Crystal; System; Theory; Remark; Solute free-surface segregation energy, Cu fracture surface vs bulk Cu substitutional site (negative if favourable) [eV]
Zn at the Cu(111)/Ti(0001) coincidence interface; solute coverage 1 atom per 0.66 nm², 4:3 coincidence cell, 30° rotation, Ti strained -0.6% and -0.6%; DFT (r2SCAN); "not checked against measurements; an idealized interface, with no sites tried inside the Ti; the conductor would break within itself first"; -0.25